Computed values

According to WC, Lu4Na4Se5S3 (space group Cm) (remark: doubtful: it includes the strain energy of another functional's geometry) has a formation energy from the elements of -1.81 eV/atom.